Computed values

Crystal  Space group  Theory  Average distance between Hf and its 14 nearest neighbours [Å]
Hf2TaAg  Ama2  DFT (r2SCAN)  3.126